Calculated properties

orthorhombic Sn3C2Ge (Imm2, #44) by PBE+D3(BJ) (remark: doubtful: it includes the strain energy of another functional's geometry) => heat of formation 0.63 eV atom⁻¹